Computed values

| formula | space group | system | theory | remark | result |
|---|---|---|---|---|---|
| boron nitride | F-43m, cubic | Be_B-V_N associate, charge -1, spin 1/2, about Cs symmetry, nucleus: Be with 3 N at 1.67 to 1.70 Å, part of the defect, 2.48 Å from the atom with the most spin | HSE | - | integrated p spin density inside the atomic PAW sphere -0.001 electrons |
| Al(NH2)2Cl + NH3 → Al(NH2)3 + HCl (gas-phase protonolysis) | - | - | collision-limit rate theory on ωB97M-V//ωB97X-D3(BJ) | this method missed its lab check on rates; no saddle was found, and the real rate may be far lower | upper bound on log₁₀(k∞/k_coll) at 100 °C -11.4; upper bound on log₁₀(k∞/k_coll) at 200 °C -9.0; upper bound on log₁₀(k∞/k_coll) at 300 °C -7.5; upper bound on log₁₀(k∞/k_coll) at 400 °C -6.4 |
| reaction CHCCCHCCHO* + O* → CHCCCHCCO* + OH* on the Ir(100) surface | - | - | harmonic transition-state theory on rev-vdW-DF2 | this method missed its lab check on barriers; close to its periodic image, so may depend on the cell's size | log10 of the site-normalized forward rate constant in s⁻¹ at unit coverages, 200 °C -1.6; log10 of the site-normalized forward rate constant in s⁻¹ at unit coverages, 300 °C 1.1; log10 of the site-normalized forward rate constant in s⁻¹ at unit coverages, 400 °C 3.1; log10 of the backward rate constant in site⁻¹ s⁻¹ at 300 °C and unit coverages -0.8 |
| substrate-free Hf0.5Zr0.5O2 film 6 cation layers thick, cut parallel to the (010) plane of the antipolar Pbca crystal | - | indexed on a 10.0 × 5.2 × 5.1 Å cell, Hf and Zr in alternate planes, with 2 HF taken up on each face per 51 Å² cell | LDA on r2SCAN+rVV10 geometries | not checked against measurements; sensitive to the arrangement of H | unsigned vacuum potential jump ΔV_vac between opposite faces 0.06 eV |
| vacancy-compensated La-doped Pca2₁ ZrO2, La on 6.25% of cation sites and vacancies on 1.56% of O sites | - | clamped to the polar phase's (111) plane at +3% biaxial strain, in its own lowest orientation, one quasi-random Zr30La2O63 cell | LDA | not checked against measurements | calculated band gap (counting any defect levels) 3.60 eV |
| rutile germanium oxide | - | Si_Ge-V_Ge associate, charge -3, spin 1/2, about C1 symmetry, nucleus: Ge with 6 O at 1.74 to 1.95 Å, 1.93 Å from the atom with the most spin | DD-PBE0 on HSE06 geometries | - | nuclear quadrupole coupling constant CQ of ⁷³Ge 42.1 MHz; ∫(ρ↑ − ρ↓) dV over the atom's Voronoi cell -0.006 electrons |
| Cl-terminated Ge(001)-(2×1) except at the reaction site | - | reaction SnCl2(g) → SnCl2* (addition to dangling bonds; the Sn atom bridges the two sites) at the two atoms of one dimer (bare Ge and bare Ge), 2.56 nm² cell | HSE06-D3(BJ)//r2SCAN+rVV10 | not checked against measurements; one of the step's bonds has already formed | reactant adsorption energy (negative if bound) -1.03 eV |
| C | Fd-3m | Mo on C's site, charge +1, spin 1/2, about C2v symmetry, nucleus: C with 3 C at 1.50 to 1.54 Å and 1 Mo at 1.86 Å, 1.86 Å from the atom with the most spin, mean of 2 alike | DD-PBE0 on HSE06 geometries | - | ¹³C isotropic hyperfine parameter a_iso -12.8 MHz; ¹³C anisotropic hyperfine parameter b (A∥ = a + 2b) -1.01 MHz; ∫(ρ↑ − ρ↓) dV over the atom's Voronoi cell 0.015 electrons |
| c-indium sesquioxide | - | Ge_In-Mg_In associate, charge +1, spin 1/2, on the In site with 6 O at a mean 2.18 Å and the In site with 6 O at a mean 2.19 Å, about C1 symmetry, nucleus: In with 6 O at 2.16 to 2.32 Å, 2.32 Å from the atom with the most spin | HSE | a lower, rearranged state exists; the isotropic part lacks core polarization | smallest-magnitude principal component of the indium-115 hyperfine interaction -52.7 MHz; A(¹¹⁵In) principal value (second largest in magnitude) -54.1 MHz; largest-magnitude principal value of the ¹¹⁵In hyperfine tensor -59.7 MHz |
| α-cristobalite SiO2(101) with a single-silanol density of 4.9 nm⁻² | - | reaction Mg-O-H* + ZnEt2 → Mg-O-ZnEt* + C2H6 (next cycle's ligand exchange; following O-H* + MgCp2 → O-Mg(C5H5)* + CpH and then O-Mg(C5H5)* + H2O → O-Mg(OH)* + CpH; the grafted Mg is bonded to two O and one OH of the surface), 1.63 nm² cell | r2SCAN+rVV10 | other bonds change too; the starting surface has a lower form | change in zero-point energy from the adsorbed initial state to the transition state -0.12 eV; ZPE contribution to the barrier height measured from the separated reactants -0.02 eV; reaction zero-point energy change ΔZPE (infinitely separated reactants to infinitely separated products) 0.09 eV |
| Hf(NMe2)4 adsorbed on InP(100)-(2×2), ending in P dimers with one H each | - | coverage 0.72 per nm², intact | r2SCAN+rVV10 | not checked against measurements | adsorption energy, negative when adsorption is favourable -1.02 eV |
| SiC | P63mc | Cu on Si's site at the Si core of the Frank partial of vacancy type, 4H polytype, Burgers vector 1/4[0001], line along ⟨11-20⟩, fault plane (0001), lowest core structure found, one defect per 12.3 Å of line | dielectric-dependent r2SCAN hybrid on r2SCAN geometries | the same calculation in r2SCAN missed its lab check in Si; the clean core has a lower form, which was corrected for | binding energy to the dislocation in charge state -1 (positive = attractive) 3.09 eV |
| bare (010) surface of β-Ga2O3 | - | band of the antisymmetric Ga-N stretch of N bonded to two C and two Ga (mixed with the skeletal bend at N bonded to two C and two Ga; skeletal bend at Ga bonded to N and three O; one mode per cell) at the reacting site after the step SiMe3(NMe2) → SiMe3* + NMe2*, 1.4 nm² cell | GGA-PBEsol | the product may have lower forms | average length of the stretching bonds 2.019 Å |
| zinc-blende gallium(III) arsenide | - | Au_Ga, net spin 1 μB at charge -1 and 0 μB at charge -2 | HSE | such values missed their lab check | Franck–Condon shift dFC in charge state -1, from the geometry of charge state -2 0.12 eV; Huang–Rhys factor S for relaxation in charge state -1 from the geometry of charge state -2 9.0; energy of the effective phonon mode at charge -1, 1D configuration coordinate for the -1/-2 transition 12 meV; Franck–Condon shift dFC in charge state -2, from the geometry of charge state -1 0.12 eV; Huang–Rhys factor S for relaxation in charge state -2 from the geometry of charge state -1 9.2; energy of the effective phonon mode at charge -2, 1D configuration coordinate for the -1/-2 transition 12 meV |
| amorphous mixed oxide of indium, gallium and zinc in the atomic proportions 2:3:1 | - | Ga atom (bonded to 4 O; 2.65 Å from the defect) at an O vacancy (charge +2; the missing O was bonded to 2 In, 1 Ga and 1 Zn; nearest metals In at 2.0 Å, Zn at 2.0 Å, In at 2.4 Å, Ga at 2.6 Å and Ga at 3.6 Å) | HSE06 on r2SCAN geometries | such values missed their lab check; a learned potential made the glass | ⁷¹Ga QCC (C_Q) 13.4 MHz |
| zinc-blende AlAs | F-43m | vacancy of Al, net spin 1 μB at charge -2 and 0 μB at charge -3 | HISS | - | mass-weighted atomic displacement between the relaxed -2 and -3 charge states 3.46 amu^½ Å; maximum ionic displacement between the -2 and -3 charge states 0.31 Å |
| In-Zn-O in the amorphous phase (In:Zn at. ratio 2:1) | - | In atom (bonded to 5 O; 2.42 Å from the defect) at interstitial H (charge -1; as a hydroxyl; nearest metals Zn at 2.2 Å, In at 2.3 Å, In at 2.4 Å, In at 2.6 Å and Zn at 2.7 Å) | r²SCAN | not checked against measurements; a learned potential made the glass; it may ionize in a larger cell; metals trap two of the electrons, and in HSE06 such forms are almost never as stable as charge +1; includes a lasting rearrangement of the glass; without the cell's charged background, about 0.2 eV higher per unit of positive charge; with the core hole its sign may differ | initial-state In 1s binding energy relative to the average for indium in the defect-free film 0.43 eV; initial-state ΔBE(In 1s) vs. the same atom without the defect 0.26 eV |
| orthorhombic-phase (100) Hf0.5Zr0.5O2 on top of a-SiO2 | - | Si atom (bonded to 3 O at 1.60 to 1.63 Å and 1 Si at 2.38 Å; 1.4 Å from the defect's centre; 4.9 Å into the amorphous SiO2 from the interface) at an O vacancy (charge 0; 5.7 Å into the amorphous SiO2 from the interface) in a stack | r2SCAN ΔSCF on HSE06 geometries | atoms' shifts narrowly missed their lab check; one small model of the interface; the alloy is an ordered stand-in; the frozen core made Si's shifts 12% too large in test molecules | Si 2p binding energy shift with respect to the same atom without the defect -0.83 eV |
| amorphous mixed oxide of indium, gallium and zinc in the atomic proportions 1:3:2 | - | O atom (of those within 4 Å) whose 1s level changes most at an O vacancy holding one H (charge +1) | HSE06 on r2SCAN geometries | such values missed their lab check; a learned potential made the glass; some sites include a lasting rearrangement of the glass | absolute value of C_Q(¹⁷O), averaged over the 3 sites with 1 In + 2 Ga coordination 5.29 MHz; ¹⁷O NQCC magnitude abs(C_Q), averaged over the 3 sites where it is bonded to 1 In, 2 Ga and 1 Zn 3.27 MHz |
| O-site N with added H close to the a-SiO2/a-InGaZnO4 interface | - | 6.3 Å into the amorphous InGaZnO4 from interface 2 | HISS | one site in one model; includes a wider rearrangement of the stack; an unsure charge correction; its depth differs with its charge; the passivant doesn't stay bonded at the defect; not checked against measurements | passivation energy with respect to molecular H2 for EF at midgap of amorphous InGaZnO4 (exothermic < 0) -2.19 eV |
| amorphous mixed oxide of indium, gallium and zinc in the atomic proportions 3:1:1 | - | In atom (with a share of the trapped electrons; neighbours O at 2.16, 2.17 and 2.22 Å; nearest metal In at 3.04 Å; 2.89 Å from the defect) at interstitial H (charge -1; as a hydroxyl; nearest metals Ga at 2.4 Å, Zn at 2.5 Å, In at 2.6 Å, In at 2.8 Å and In at 2.9 Å) | r²SCAN | not checked against measurements; a learned potential made the glass; it may ionize in a larger cell; metals trap two of the electrons, and in HSE06 such forms are almost never as stable as charge +1; includes a lasting rearrangement of the glass; without the cell's charged background, about 0.2 eV higher per unit of positive charge; with the core hole its sign may differ | initial-state In 1s binding energy relative to the average for indium in the defect-free film 0.41 eV; initial-state ΔBE(In 1s) vs. the same atom without the defect 0.33 eV |
| Br-terminated Si(100)-(2×1), one Br per dimer atom, after substituting F for 1.7 Br per nm² | - | removal of one surface atom as SiF(g), 1.18 nm² cell | HSE06//r2SCAN+rVV10 | not checked against measurements; an upper bound | removal energy of the most easily removed site found, with surface species providing any ligands 6.01 eV |
| In-Zn-O in the amorphous phase (In:Zn at. ratio 5:1) | - | O atom (neighbours Zn at 1.98 Å (which has 5 O), Zn at 2.02 Å (4 O), In at 2.11 Å (6 O), In at 2.40 Å (6 O)), defect-free, quenched sample 7 | LAK ΔSCF on r2SCAN geometries | not checked against measurements; a learned potential made the glass | EB(O 1s) − ⟨EB(O 1s, defect-free film)⟩ -0.17 eV |
| β-phase Si3N4 (10-10) surface with areal densities of 4.5 NH2/nm² and 4.5 NH/nm² | - | band of the Hf-Cl stretch of Cl bonded to Hf (the lower in wavenumber of 2 such; one mode per cell) at the reacting site after the step N-H* + HfCl4 → N-HfCl3* + HCl, 1.3 nm² cell | GGA-PBEsol | not checked against measurements; the product may have lower forms; less sure, as it couples to atoms that were held | IIR per cell (E ⊥ surface) 0.9 km/mol |
| aqueous cleavage of the Ti-N bond of Ti(OH)3-NHTi(OH)3 (a cluster model of the oxidised surface of a nitride of Ti) by NH2OH (by its O) | - | 3 further explicit waters, etchant at 1 mol/L, a path on which the metal first binds the new group | r2SCAN-D4/SMD//B3LYP-D4 | this method missed its lab check; includes the metal's uptake of water; the metal may hold too few waters; forms with a further bridge, which can be much lower, were left out | ΔGRC relative to isolated reactants (T = 25 °C) -35.9 kJ/mol; free energy of TS1 (Ti–O formation with H transfer) relative to the isolated reactants at 25 °C -32.7 kJ/mol; ΔG of the intermediate vs. separated reactants (bond intact, new ligand other than H2O on the metal, 25 °C) -42.9 kJ/mol |
| H2C2O4-mediated scission of the Ge–O bond of the GeO2 cluster model Ge(OH)3-OGe(OH)3 in water | - | 3 further explicit waters, etchant at 1 mol/L, associative path | LC-ωPBE-D3(BJ)/SMD//B3LYP-D4 | this method missed its lab check | overall free-energy barrier ΔG‡ (25 °C, largest climb from the reactants or any earlier minimum) 59.7 kJ/mol; log10 of the pseudo-first-order Eyring rate constant per bond in s⁻¹ at 25 °C and 1 mol/L etchant 2.3 |
| amorphous In-Ga-Zn oxide (In:Ga:Zn = 2:1:2) | - | Zn atom (bonded to 5 O; 4.00 Å from the defect) at an O vacancy holding one H (charge -1; as H on metal; the missing O was bonded to 1 In, 1 Ga and 1 Zn; nearest metals Ga at 1.8 Å, Zn at 1.9 Å, Zn at 2.5 Å, In at 2.7 Å and Ga at 3.6 Å) | r²SCAN | not checked against measurements; a learned potential made the glass; it may ionize in a larger cell; metals trap two of the electrons, and in HSE06 such forms are almost never as stable as charge +1; without the cell's charged background, about 0.2 eV higher per unit of positive charge; with the core hole its sign may differ | initial-state Zn 1s binding energy relative to the average for zinc in the defect-free film -0.20 eV; initial-state ΔBE(Zn 1s) vs. the same atom without the defect -0.06 eV |
| amorphous mixed oxide of indium, gallium and zinc in the atomic proportions 3:1:2 | - | O atom (neighbours Ga at 1.98 Å (which has 4 O), Zn at 2.11 Å (4 O), In at 2.12 Å (5 O), Ga at 2.22 Å (5 O); 2.39 Å from the defect) at an O vacancy (charge 0; the missing O was bonded to 3 In and 1 Ga; nearest metals In at 1.5 Å, Ga at 1.8 Å, In at 2.3 Å, In at 2.4 Å and Zn at 3.0 Å), 1 eV broadening, energy scale calibrated to ZnO's measured peak | LAK with a full core hole on r2SCAN geometries | such values missed their lab check; a learned potential made the glass; it may ionize in a larger cell | O K-edge XANES onset energy at σ = 0.25 Mb 531.13 eV; absorption-weighted mean photon energy ⟨E⟩ at the O K edge from 528 to 548 eV 538.44 eV; O K-edge NEXAFS peak position (1st of 3) 535.1 eV; hν at the 2nd of 3 O K-edge absorption maxima 537.7 eV; photon energy at the 3rd of 3 O K-edge absorption maxima 545.7 eV |
| gas-phase dissociation Ti(NHtBu)(OMe)3⁻ → Ti(OMe)3 + NHtBu⁻ | - | - | ωB97M-V//ωB97X-D3(BJ) | not checked against measurements | dissociation energy D_0 2.98 eV |
| clean (-111) face of HfO2 in the monoclinic phase | - | Cl atom (in Cl4Nb; bonded to Nb, and to Hf of the surface; one of 3 alike) of reacted NbCl5 (split into Cl4Nb (on Hf and O) and Cl (on Hf)), coverage 0.76 per nm² | PBEsol ΔSCF on r2SCAN+rVV10 geometries | its lab check passed, but had no case like this; other products may be lower | BE(Cl 2p3/2) relative to E_vac of the surface prior to adsorption (single-line experimental calibration) 203.94 eV |
| MoO2Cl2 on the clean (001) surface of tetragonal β-Mo2N-type W2N | - | coverage 0.68 per nm², intact | rev-vdW-DF2 | the same calculation in r2SCAN+rVV10 missed its lab check; the surface is metastable, as it has a lower form | adsorption energy, negative when adsorption is favourable -6.17 eV |
| reaction of H3PO4 with Si(OH)3–OSi(OH)3 (model compound for SiO2) that cleaves the Si–O linkage in aqueous solution | - | 1 further explicit water, etchant at 1 mol/L, associative path | ωB97M-V/SMD//B3LYP-D4 | this method missed its lab check | electronic energy change from the isolated reactants to the product complex -49.8 kJ/mol |